According to r2SCAN ΔSCF on r2SCAN+rVV10 geometries, a B atom (bonded to 3 F, and to O of the surface) of intact adsorbed BF3 on MgO(100) (clean surface) (coverage 0.71 per nm²) (remark: its lab check passed, but had no case like this) has an EB(B 1s) (adsorbate-free surface E_vac = 0, calibrated to one experimental line) of 198.77 eV.
According to r2SCAN ΔSCF on r2SCAN+rVV10 geometries, a B atom (in B2H5; bonded to 4 H and B) of the adsorbed product of the step B2H6 → H* + B2H5* (B2H6 dissociates at its B-H bond) on TiN(100) (clean surface) (coverage 0.86 per nm²) (remark: its lab check passed, but had no case like this; the product may have lower forms) has a BE(B 1s) relative to the Fermi edge with single-line experimental calibration of 189.74 eV.
According to r2SCAN ΔSCF on r2SCAN+rVV10 geometries, a B atom (bonded to 3 F, and to O of the surface) of intact adsorbed BF3 on β-Si₃N₄(0001) surface with 6.0 OH and 6.0 NH groups per nm² (coverage 0.67 per nm²) (remark: its lab check passed, but had no case like this; the surface is metastable, as it has a lower form; a bond of the surface opens) has an EB(B 1s) (adsorbate-free surface E_vac = 0, calibrated to one experimental line) of 199.04 eV.
According to PBEsol ΔSCF on r2SCAN+rVV10 geometries, a B atom (in B2H6; bonded to 3 H, and to N of the surface) of reacted B2H6 (rearranged) on AlN(101̄0) (clean surface) (coverage 1.08 per nm²) (remark: its lab check passed, but had no case like this; other products may be lower) has an EB(B 1s) (adsorbate-free surface E_vac = 0, calibrated to one experimental line) of 195.07 eV.
According to PBEsol ΔSCF on r2SCAN+rVV10 geometries, a B atom (in BCl2; bonded to 2 Cl, and to C of the surface) of reacted BCl3 (split into CH3BCl2 (with CH3 from the slab, with no bond to the surface) and Cl (on Si)) on amorphous SiO₂ terminated with 2.1 OSiMe3 and 2.1 OH per nm² (coverage 0.69 per nm²) (remark: its lab check passed, but had no case like this; one small patch, and a learned potential made the glass; the surface is metastable, as it has a lower form; other products may be lower) has an EB(B 1s) (adsorbate-free surface E_vac = 0, calibrated to one experimental line) of 197.50 eV.
At the r2SCAN ΔSCF on r2SCAN+rVV10 geometries level, a B atom (in BCl2; bonded to 2 Cl, and to 2 Pt of the surface) of the adsorbed product of the step BCl3 → BCl2* + Cl* on bare Pt(111) (coverage 0.94 per nm²) (remark: its lab check passed, but had no case like this; the program warned about the relaxation's electronic state; the product may have lower forms) shows a BE(B 1s) relative to the Fermi edge with single-line experimental calibration of 190.17 eV.
At the PBEsol ΔSCF on r2SCAN+rVV10 geometries level, a B atom (in B2H6; bonded to 4 H, and to Cu of the surface) of reacted B2H6 (rearranged) on Cu₂O(111) (clean surface) (coverage 0.81 per nm²) (remark: its lab check passed, but had no case like this; another termination may be more stable; the surface is metastable, as it has a lower form; includes a rearrangement of the slab; other products may be lower) shows an EB(B 1s) (adsorbate-free surface E_vac = 0, calibrated to one experimental line) of 193.91 eV.
According to r2SCAN ΔSCF on r2SCAN+rVV10 geometries, a B atom (bonded to 4 H and B; 1.8 Å above the adsorbate-free surface's top heavy atom) of intact adsorbed B2H6 on fluorinated monoclinic HfO₂(001) with 7.6 × 10¹⁴ bridging F atoms/cm² (coverage 0.95 per nm²) (remark: its lab check passed, but had no case like this; one of several forms of this termination; the surface is metastable, as it has a lower form; at best metastable, as a reacted form is lower) has an EB(B 1s) (adsorbate-free surface E_vac = 0, calibrated to one experimental line) of 196.45 eV.